DFT results

phonons alone in PBEsol, at 300 K predicts that Ta2AlC MAX phase (P63/mmc, #194) has an electron λ_mfp(300 K) of 10.8 nm. phonons alone in PBEsol, at 300 K predicts that K2AcNb3O9 (P4/mmm) has an electron λ_mfp(300 K) of 8.4 nm. phonons alone in PBEsol, at 300 K predicts that NiTe (nickel monotelluride) (R-3m, #166) has an electron λ_mfp(300 K) of 6.5 nm. phonons alone in PBEsol, at 300 K gives ThSb2 (thorium diantimonide) (P4/nmm, #129) an electron λ_mfp(300 K) of 11.7 nm.